silver mercury sulfide (AgHgS) (C2/m, No. 12) | mBEEF (remark: doubtful: it relaxed to a cell whose proportions differ from the given one's by over 8%) | mean atomic volume 28.0 Å³/atom
LiInSi2O6 (C2/c), Ga substituting for Si, 1 in 8 | hybrid DFT (HSE06) | calculated widest gap in the density of states around E$_F$ 4.216 eV | calculated energy of the lowest unoccupied state relative to the highest occupied state 0.940 eV | net spin magnetic moment per cell 1 μ_B | maximum atom-resolved spin moment 0.676 μ_B
Rh2Pt7 (P-31m), neutral Pt vacancy (next to 10 Pt and 2 Rh), 27-atom cell, Rh-rich | DFT (PBEsol) | E$_f$ 1.02 eV
CsGaH4 (Pnma), neutral Ga vacancy, 48-atom cell | DFT (PBEsol) | calculated widest gap in the density of states around E$_F$ 4.144 eV | calculated energy of the lowest unoccupied state relative to the highest occupied state 0.101 eV
Y-Sc compound YSc$_2$ (P$\bar{3}$m1, No. 164), point defect Zr$_{Y}$, 1/9 substitution | WC (remark: doubtful: it includes the strain energy of another functional's geometry) | substitution energy E$_{sub}$ 0.01 eV
barium scandium ruthenium oxide (Ba$_3$ScRu$_2$O$_9$) (P$\bar{3}$m1, No. 164), point defect Ba$_{i}^{0}$, simulation box of 30 atoms | DFT (r2SCAN) | displacement d$_{max}$ of the most displaced host atom 0.803 angstrom
iridium platinum palladium germanide (IrPtPd$_2$Ge$_4$) (Pm, No. 6) | DFT (LDA) (remark: doubtful: it includes the strain energy of another functional's geometry) | E$_{mix}$ (ref. IrPdGe$_2$ and PtPdGe$_2$, both Pmn21) -1.567 meV per atom
barium zinc oxide (BaZnO$_2$) (Pnma, No. 62), (100) face, film 6.0 angstroms in thickness | hybrid DFT (HSE06) | E$_{vac}$ − E$_{CBM}$ 1.41 eV